## SnPtS2Se2 (C2/m)
r2SCAN+D3(BJ) results
lowest zone-center optical phonon frequency (negative if imaginary): 87.39 1/cm

## GaIn2As2Sb (No. 164), +3.38% shear strain between [0001] and [1-100]
PET-MAD-S 1.6 (machine-learned potential) results
strain energy per atom: 3.109 meV/atom
tangential stress: 1.320 GPa

## Ga3AlAg4Zr4 (No. 44)
SevenNet-l3i5 (machine-learned potential) results
arithmetic mean of the Voigt and Reuss shear moduli: 36.19 GPa
aggregate Young's modulus Y (VRH): 97.64 GPa
max. Γ phonon freq. (computed cell): 280.8 1/cm
ν (Hill average): 0.349
longitudinal wave speed cL in a polycrystal: 4.518 km s⁻¹
aggregate shear-wave velocity VS: 2.175 km s⁻¹

## AgBrCl (No. 11), -1% uniaxial strain along [010]
r2SCAN+D3(BJ) results
unit-cell parameter a: 6.750 Å
b lattice parameter: 3.616 Å
c lattice constant: 6.975 Å
ρ_calc: 4.827 g/cm^3
average nearest-neighbor distance: 2.512 Å
shortest bond length from Cl to its first coordination sphere: 2.476 Å

## CuAl2-type FeGe2, at 6 GPa
PBEsol results
remark: without LO-TO splitting
ω_max(Γ): 334 1/cm

## BiAlBa2O6 (No. 225)
AK13 results
remark: doubtful
average ε∞: 5.075
polarization-averaged long-wavelength refractive index: 2.253

## Al3CuRu2 (No. 65), at 5 GPa
LDA results
calculated electronic band gap: 0.0 eV

## AlGaB2As4 (No. 38)
r2SCAN results
unit-cell parameter a: 3.661 Å
b lattice parameter: 7.316 Å
c lattice constant: 10.78 Å
ρ_calc: 4.806 g/cm^3
average nearest-neighbor distance: 2.219 Å

## In6As5N (No. 157)
CHGNet 0.3.0+D3(BJ) (machine-learned potential) results
remark: without LO-TO splitting
ω_max(Γ): 345 1/cm

## Li4Cu3Au (No. 123)
r2SCAN results
remark: without LO-TO splitting
ω_max(Γ): 467 1/cm

## Mg4Rb2KCsP4 (No. 107), +2% biaxial strain in the (100) plane
r2SCAN+D3(BJ)-ATM results
strain energy per atom: 4.357 meV/atom
⟨σ∥⟩ (tension positive): 1.249 GPa

## CrC (No. 225)
optB88-vdW results
total magnetic moment per atom: 0.7 μB/atom

## Si3C (No. 156), at 12 GPa
GFN1-xTB (tight binding) results
N(E) within ~0.4 eV of EF: 0.410 states/eV per atom

## Ni5Si (No. 12)
HSE06 results
N(E) within ~0.4 eV of EF: 0.313 states/eV per atom
electron spin polarization in an energy window around EF: -17.41 %
largest on-site spin moment: 0.941 μB

## AgRhMg4 (No. 123)
r2SCAN results
phonon resistivity ρph perpendicular to c at T = 300 K: 5.626 μΩ·cm
phonon-limited resistivity along the c axis at 300 K: 6.886 μΩ·cm
λe-ph: 0.182
electronic mean free path ℓ at 300 K: 24.90 nm

## D019 InTi3 (No. 194)
PET-MAD-S 1.6 (machine-learned potential) results
E_form: -0.2 eV/atom